Within rev-vdW-DF2, cubic CsRbNaScF6 (space group #216) is found to have a volume of 16.9 Å³/atom.
Within DFT-PBEsol, orthorhombic BaSrRu2O6 (barium strontium ruthenium oxide) (space group #38) is found to have a volume of 12.4 Å³/atom.